{"compound": "K6InAs3", "space_group": "P2_1/m", "method": "PET-OMat-S (machine-learned potential)", "volume per atom [A^3/atom]": 35}
{"compound": "Ta3Ga2", "system": "(100) slab, thickness of about 10 Å, with substitution of the outermost Ga by B", "method": "GGA-PBE", "density of states within about 0.2 eV of the Fermi energy [states/eV per atom]": 0.678}
{"compound": "ordered Ga0.2Al0.8P", "space_group": "Cm", "system": "neutral phosphorus vacancy defect (site 2 of 5), 30 atoms per supercell", "method": "GGA-PBE", "avg. 1NN radial relaxation around the defect (+ outward, − inward) [Å]": -0.188, "maximum displacement of a host atom from its unrelaxed position [Å]": 0.502}
{"compound": "HfTi5N6", "space_group": "C2/m", "system": "neutral titanium vacancy defect (site 2 of 3), 24-site supercell, all Δμ = 0 relative to the elemental phases", "method": "PET-OMat-S (machine-learned potential)", "E_form [eV]": 3.4}
{"compound": "L11 NiCu", "space_group": "R-3m", "method": "GGA-PBEsol", "avg. Fermi velocity vF [10⁵ m/s]": 3.299}
{"compound": "Al4InGaSe6", "system": "free-standing 2D crystal", "method": "HSE03", "remark": "doubtful: it includes the strain energy of another functional's geometry", "mixing energy relative to isostructural In5GaSe6 and Al5GaSe6 sheets [meV per atom]": -5.427}
{"compound": "Cu2WP2Cl2", "system": "niobium atom occupying a tungsten lattice site in a sheet, 1-in-4 replacement", "method": "GGA-PBE", "remark": "doubtful", "calculated maximum bandgap in the neighbourhood of the Fermi energy [eV]": 0.449}
{"compound": "SnSi11", "space_group": "P-4m2", "system": "In substituting for Sn, 1 in 4", "method": "r²SCAN", "remark": "doubtful", "net magnetic moment of the simulation cell (spin only) [Bohr magnetons]": 0.336, "largest on-site spin moment [Bohr magnetons]": 0.033}
{"compound": "Li4SiCPN3", "space_group": "Amm2", "method": "PET-OMat-S (machine-learned potential)", "highest phonon frequency at q = 0 for the cell used in the calculation [1/cm]": 1941}
{"compound": "Fe3CoNi2", "space_group": "C2/m", "system": "(010) surface plane, 7.2 Å thick film", "method": "GGA-PBEsol", "remark": "doubtful: it includes the strain energy of another functional's geometry", "surface energy per unit area [J/m²]": 3.0}
{"compound": "beta-CoAl", "system": "(110) surface plane, 11.9 Å thick film", "method": "DFT-LDA", "surface energy per unit area [J/m²]": 2.5}
{"compound": "TiRuO4", "space_group": "P-42_1m", "method": "r2SCAN+SOC", "calculated electronic band gap [eV]": 0.0}
{"compound": "CoNiCu", "space_group": "P3m1", "method": "GGA-PBEsol", "volume per atom [A^3/atom]": 11}
{"compound": "Ta2AsP", "space_group": "Imm2", "system": "Hf substituting for Ta (next to 2 As and 4 P), 25% Hf", "method": "DFT-LDA", "remark": "doubtful", "density of states within about 0.4 eV of the Fermi energy [states/eV per atom]": 0.408}
{"compound": "Ge2SiN4", "space_group": "R3m", "system": "gallium atom occupying a silicon lattice site (6-fold site), 1-in-4 replacement", "method": "DFT-LDA", "remark": "doubtful: it includes the strain energy of another functional's geometry", "substitutional energy [eV]": 3.7}
{"compound": "nantokite (CuCl)", "system": "(110) surface plane, 7.5 Å thick film", "method": "r²SCAN", "surface energy per unit area [J/m²]": 0.1}
{"compound": "cubic BaF2", "system": "cesium atom occupying a barium lattice site, with 25% cesium", "method": "GGA-PBE", "net magnetic moment of the simulation cell (spin only) [Bohr magnetons]": 1, "largest on-site spin moment [Bohr magnetons]": 0.085}
{"compound": "YPb2TaO6", "space_group": "Amm2", "system": "(010) surface plane, 6.2 Å thick film", "method": "r²SCAN", "ionisation energy [eV]": 5.8}
{"compound": "Nb2C", "space_group": "P-3m1", "method": "GGA-PBEsol", "lattice parameter a [Å]": 3.108, "lattice constant c [Å]": 4.944, "ρ_calc [g/cm3]": 7.941, "mean nearest-neighbour (NN) spacing [Å]": 2.179, "smallest interatomic separation [Å]": 2.179, "experiment": "a = 3.122, c = 4.964 Å (Mo2C type), density = 7.85 g/cm³ (Mo2C type, x-ray)"}
{"compound": "GaAlNAs", "space_group": "P3m1", "system": "(11-20) surface plane, 5.3 Å thick film", "method": "PET-OMat-S (machine-learned potential)", "surface energy per unit area [J/m²]": 0.3}
{"compound": "IrCoNiAl3", "space_group": "P4mm", "method": "GGA-PBEsol", "lattice parameter a [Å]": 2.916, "lattice constant c [Å]": 8.603}
{"compound": "Li2SnN2", "space_group": "P-3m1", "system": "(11-20) surface plane, 4.9 Å thick film", "method": "HSE", "CBM depth below vacuum [eV]": 3.4}
{"compound": "Ti3Co3Ge2Si", "space_group": "P3", "system": "neutral interstitial carbon atom, 27 atoms per supercell", "method": "GGA-PBEsol", "density of states within about 0.4 eV of the Fermi energy [states/eV per atom]": 0.710}
{"compound": "rutile MgF2", "space_group": "P42/mnm", "system": "(110) surface, 13.1 Å film", "method": "DFT-LDA", "ionisation energy [eV]": 9.1}
{"compound": "α-MnTe", "space_group": "P6_3/mmc", "system": "neutral tellurium vacancy defect, manganese-rich, 36 atoms/cell", "method": "PET-OMat-S (machine-learned potential)", "remark": "doubtful: it relaxed to a cell whose proportions differ from the given one's by over 8%", "E_form [eV]": 1.8}
{"compound": "ZrSnSe4", "space_group": "P2/m", "system": "sheet, 2 layers", "method": "r2SCAN+D3(BJ)+SOC", "density of states within about 0.2 eV of the Fermi energy [states/eV per atom]": 0.170}
{"compound": "HfTi2N3", "space_group": "P-3m1", "system": "neutral N vacancy (next to 3 Hf and 3 Ti), 24-atom cell", "method": "GGA-PBE", "density of states within about 0.4 eV of the Fermi energy [states/eV per atom]": 0.403}
{"compound": "Zr4NbN5", "space_group": "C2/m", "method": "PET-OMat-S (machine-learned potential)", "Hill shear modulus [GPa]": 121.9, "E_Hill [GPa]": 314.1, "Hill-averaged Poisson ratio": 0.288}
{"compound": "ZnTiO3", "space_group": "Pna2_1", "method": "GGA-PBE", "vt (polycrystal) [km s⁻¹]": 3.300, "θD^el [K]": 493.5}
{"compound": "B2 RuSi", "system": "tin atom occupying a silicon lattice site, 1-in-16 replacement", "method": "DFT-LDA", "density of states within about 0.4 eV of the Fermi energy [states/eV per atom]": 0.177}
{"compound": "β-Ge3N4", "space_group": "P6_3/m", "method": "GGA-PBE", "remark": "doubtful: it includes the strain energy of another functional's geometry", "heat of formation [eV per atom]": 0.0, "experiment": "Ge3N4 (phase not stated): formation enthalpy = -61.9 kJ/mol (298 K)"}
{"compound": "PbSnSe2Te", "space_group": "R3m", "system": "free-standing 2D crystal, 1L", "method": "r2SCAN+rVV10", "cleaving energy [J/m²]": 0.4}